* MoSiGe [P3₂12]: r2SCAN+SOC formation energy from the elements -0.21 eV atom⁻¹
* Ga₃BAs₂Sb₂ [Pmm2]: PET-OMAD-S (machine-learned potential) formation energy from the elements 0.01 eV atom⁻¹
* ordered CuBr₁.₅Cl₀.₅ [Pm]: r2SCAN+D3(BJ) (remark: doubtful) formation energy from the elements -0.62 eV atom⁻¹
* cadmium mercury zinc sulfide Cd₂Hg₃ZnS₆ [Cm]: r2SCAN+D4 formation energy from the elements -0.58 eV atom⁻¹
* intermetallic Ta₃NbV₄Al₄ [Pmm2]: optB86b-vdW (remark: doubtful: it includes the strain energy of another functional's geometry) formation energy from the elements -0.19 eV atom⁻¹
* ordered Ba₀.₇₅Sr₀.₂₅ [Fm-3m]: WC formation energy from the elements -0.01 eV atom⁻¹
* Ba4Mg2Sb3As [Cm]: mBEEF formation energy from the elements -1.11 eV atom⁻¹
* Ta3Nb4 [I4/mmm]: mBEEF (remark: doubtful: it includes the strain energy of another functional's geometry) formation energy from the elements 0.01 eV atom⁻¹